Simulation summary

PtNi4 (C2/m), no spin
functional: PBE
remark: doubtful
electronic density of states near the Fermi level (within about 0.4 eV): 1.967 states/eV per atom

rhombohedral Bi (No. 166), under 6 GPa pressure
functional: r²SCAN+rVV10
remark: doubtful
electronic density of states near the Fermi level (within about 0.2 eV): 0.050 states/eV per atom

ordered In0.5Al0.5As0.5Sb0.5 (No. 25)
functional: PBE
electronic density of states near the Fermi level (within about 0.2 eV): 0.399 states/eV per atom

Mn3Cu3ZnAl5 (No. 99)
functional: WC
magnetic moment: 0.53 Bohr magnetons per atom

Pb2BiTaO6 (No. 87)
functional: PBE
hole conductivity effective mass (directional harmonic mean): 0.451 m_0

M'-YTaO4
functional: PBEsol
shortest center-to-vertex distance in the Y coordination polyhedron: 2.275 Å
first-shell Y bond distance (max.): 2.494 Å

Cs2SnICl5 (I4mm), +3% biaxial strain in the (100) plane
functional: HSE06@PBE
theoretical electronic band gap: 2.76 eV

ordered In0.5Ga0.5Se (No. 160), (0001) plane strained biaxially by +1%
functional: PET-OMat-S+D3(BJ) (machine-learned potential)
mean atomic volume: 27.2 Å³/atom